DFT results

Task: estimate the PET-OMat-S (machine-learned potential) result for the Ni_Pd defect in MgPt5Pd2 (#12) (on 1 of 8 sublattice sites).
Answer: substitutional energy 0.20 eV